Computed values

At the r²SCAN level, Ti4NbIr5 (space group P4/mmm, tetragonal) shows a resistivity times mean free path along worst axis of 17.6 ×10⁻¹⁶ Ω m².
According to r²SCAN, Zr2TaMo3 (space group R-3m, rhombohedral) has a resistivity times mean free path along worst axis of 15.8 ×10⁻¹⁶ Ω m².
At the r²SCAN level, Sr3MnN3 (space group P6_3/m, hexagonal) shows a resistivity times mean free path along worst axis of 477 ×10⁻¹⁶ Ω m² and a spin polarisation of current of 100 %.
According to r²SCAN, Cu3Ag2Au4 (space group C2/m, monoclinic) has a resistivity times mean free path along worst axis of 10.5 ×10⁻¹⁶ Ω m².
At the r²SCAN level, Ti3GaC (space group P2/m, monoclinic) shows a resistivity times mean free path along worst axis of 24.7 ×10⁻¹⁶ Ω m².
According to r²SCAN, SrRh2P4 (space group I4/mmm, tetragonal) has a resistivity times mean free path along worst axis of 25.2 ×10⁻¹⁶ Ω m².
At the r²SCAN level, Ag15In4Sn (space group P4/mmm, tetragonal) shows a resistivity times mean free path along worst axis of 12.5 ×10⁻¹⁶ Ω m².
At the r²SCAN level, Ta3V7Si6 (space group P-62m) shows a resistivity times mean free path along worst axis of 37.6 ×10⁻¹⁶ Ω m² and a spin polarisation of current of -21 %.